First-principles data

1. Mn2SeSO8 (Amm2), +1% biaxial strain in the (001) plane: PBE+U net spin moment 0.8 μB/atom
2. Cs2LiLuCl6 (R-3m), +2.4% uniaxial strain along [11-20]: DFT-LDA mh* (harmonic average over directions) 1.609 m₀, strain energy 1.475 meV atom⁻¹, tension-positive uniaxial stress 0.771 GPa
3. HfMg₂ (Fd3̄m): r²SCAN+rVV10 (remark: doubtful: it includes the strain energy of another functional's geometry) formation energy per atom 0.3 eV per atom
4. IrMoO4 (Cmmm), at 20 GPa: DFT (PBE) (remark: not the ground state) longest O–X distance (X = first-shell neighbor) 1.989 angstrom, volumetric strain -6.632 %